Computed values

| Compound | Space group | Functional | Remark | ΔE$_{mix}$ vs. I4/mmm Au$_2$Cu and I4/mmm Au$_2$Mn [meV atom⁻¹] |
|---|---|---|---|---|
| Au8 Cu1 Mn3 | C2/m, #12 | PBEsol | doubtful: the cell and its end members may not have kept one structure | 28.45 |